DFT results

Calculations on a stack of MoS2, WS2 and WS2 (bottom to top) in AbA BcB CaC stacking (sites lettered from the bottom, anions in capitals, strained to a common lattice) with HSE06 on r2SCAN+rVV10 geometries (remark: not checked against measurements) yield a share of the conduction band minimum on layer 2 from the bottom of 0.00 % and a share of the conduction band minimum on layer 3 from the bottom of 0.00 %.

Calculations on a stack of MoSe2, WSe2 and WSe2 (bottom to top) in AbA BcB CbC stacking (sites lettered from the bottom, anions in capitals, strained to a common lattice) with rev-vdW-DF2 with spin-orbit coupling (remark: not checked against measurements) yield a share of the conduction band minimum on layer 2 from the bottom of 34 % and a share of the conduction band minimum on layer 3 from the bottom of 7 %.

Calculations on a stack of α-In2Se3 (fourfold side down), α-In2Se3 (fourfold side down) and α-In2Se3 (fourfold side up) (bottom to top) in AbBcA CbBaC AcBbA stacking (sites lettered from the bottom, anions in capitals) with r2SCAN+rVV10 (remark: not checked against measurements; rough, as the gap is nearly or fully closed) yield a share of the conduction band minimum on layer 2 from the bottom of 8 % and a share of the conduction band minimum on layer 3 from the bottom of 1 %.

With HSE06 on r2SCAN+rVV10 geometries, we obtain for a 3-layer stack of WSi2N4 in AbBcBbA BcCaCcB CbBaBbC stacking (sites lettered from the bottom, anions in capitals) (remark: not checked against measurements) a share of the conduction band minimum on layer 2 from the bottom of 86 % and a share of the conduction band minimum on layer 3 from the bottom of 14 %.

Calculations on 3-layer MoS$_{2}$ with AbA BcB CbC stacking (sites lettered from the bottom, anions in capitals) with rev-vdW-DF2 with spin-orbit coupling (remark: not checked against measurements) yield a share of the conduction band minimum on layer 2 from the bottom of 45 % and a share of the conduction band minimum on layer 3 from the bottom of 19 %.